First-principles data

With r2SCAN meta-GGA, we obtain for a (0001)-oriented KNbO6Te surface in P312 (remark: may be polar) a surface energy σ of 0.8 J m⁻².
With r2SCAN+rVV10, we obtain for a (001)-oriented As15Br15S16Te2 surface in P1 a surface energy σ of 0.2 J m⁻².
Calculations on a (20-3)-oriented La2O7Sc3 surface in C2/m with r2SCAN meta-GGA yield a surface energy σ of 1.2 J m⁻².
Calculations on a (001)-oriented H2O4Sr2 surface in C2/m with r2SCAN meta-GGA yield a surface energy σ of 0.1 J m⁻².
Calculations on a (010)-oriented Hg2Se3Zn surface in Cc with r2SCAN+rVV10 yield a surface energy σ of 0.4 J m⁻².
Calculations on a (110)-oriented BF5Ni surface in C2/c with r2SCAN+U+rVV10 yield a surface energy σ of 0.4 J m⁻².
Calculations on the (01-13) surface of ThCu2As2 in P-3m1 with r2SCAN meta-GGA yield a surface energy σ of 0.7 J m⁻².
Calculations on the (113) surface of Nb3WIr2Pt6 in Pmm2 with r2SCAN meta-GGA yield a surface energy σ of 2.5 J m⁻².
Calculations on a (100)-oriented InPt4Sm surface in F-43m with r2SCAN meta-GGA yield a surface energy σ of 1.4 J m⁻².
Calculations on a (111)-oriented Cu2NNi surface in P4/mmm with r2SCAN meta-GGA yield a surface energy σ of 0.8 J m⁻².
Calculations on a (110)-oriented rock-salt MnN surface in Fm-3m with r2SCAN meta-GGA yield a surface energy σ of 1.4 J m⁻².
With r2SCAN meta-GGA, we obtain for a (10-12)-oriented AlSiSr surface in P-6m2 a surface energy σ of 0.9 J m⁻².
With r2SCAN meta-GGA, we obtain for a (10-1)-oriented SbSc3Se2 surface in C2/c a surface energy σ of 0.5 J m⁻².
Calculations on a (110)-oriented Al2Ni10Y5 surface in Cm (nonmagnetic calculation) with r2SCAN meta-GGA yield a surface energy σ of 1.7 J m⁻².
With r2SCAN+rVV10, we obtain for a (001)-oriented SY surface in P4mm a surface energy σ of 0.8 J m⁻².
Calculations on a (110)-oriented Ag2HgS4Sn surface in Pmn21 with r2SCAN+rVV10 (remark: perhaps lowered by a distortion) yield a surface energy σ of 0.3 J m⁻².
Calculations on a (001)-oriented CuPt5 surface in I4/mmm with r2SCAN meta-GGA yield a surface energy σ of 2.0 J m⁻².
Calculations on a (01-12)-oriented B4Hf2N4Zr5 surface in R3m with r2SCAN meta-GGA yield a surface energy σ of 2.5 J m⁻².
Calculations on the (110) surface of Zr2Ag2Al in P4/mbm with r2SCAN meta-GGA yield a surface energy σ of 1.5 J m⁻².
Calculations on a (010)-oriented H10MgRb2Si2Zn2 surface in C2/c with r2SCAN meta-GGA yield a surface energy σ of 0.3 J m⁻².
Calculations on a (11-20)-oriented ordered Cd0.5Zn0.5Te surface in R3m with r2SCAN+rVV10 yield a surface energy σ of 0.4 J m⁻².
Calculations on a (110)-oriented Lu2O7Zr2 surface in C2/m with r2SCAN meta-GGA yield a surface energy σ of 1.3 J m⁻².
Calculations on a (152)-oriented ordered Ga0.4Al0.6Sb surface in Imm2 with r2SCAN+rVV10 yield a surface energy σ of 0.7 J m⁻².
Calculations on a (010)-oriented BeCd2MgS4 surface in Pc with r2SCAN meta-GGA yield a surface energy σ of 0.4 J m⁻².
Calculations on the (101) surface of CaCuAl in Imma with r2SCAN meta-GGA yield a surface energy σ of 0.9 J m⁻².
Calculations on a (2-10)-oriented Al13Li12O26 surface in P-1 with r2SCAN meta-GGA yield a surface energy σ of 1.7 J m⁻².
Calculations on a (10-12)-oriented AlInS3 surface in P31c with r2SCAN+rVV10 (remark: perhaps lowered by a distortion) yield a surface energy σ of 0.6 J m⁻².
Calculations on a (124)-oriented ordered In0.75Al0.25As surface in Amm2 with r2SCAN meta-GGA yield a surface energy σ of 0.6 J m⁻².
With r2SCAN meta-GGA, we obtain for a (130)-oriented GaNZr3 surface in Cmcm a surface energy σ of 1.8 J m⁻².
With r2SCAN meta-GGA, we obtain for a (311)-oriented Ba2CdO6Se surface in Fm-3m (remark: may be polar) a surface energy σ of 1.2 J m⁻².
With r2SCAN meta-GGA, we obtain for the (11-1) surface of Sr24MnNbW6N32 in P1 (no spin) (remark: may be polar) a surface energy σ of 1.0 J m⁻².
Calculations on a (001)-oriented Co2NaO4 surface in P21/m with r2SCAN+U+rVV10 (remark: may be polar) yield a surface energy σ of 1.4 J m⁻².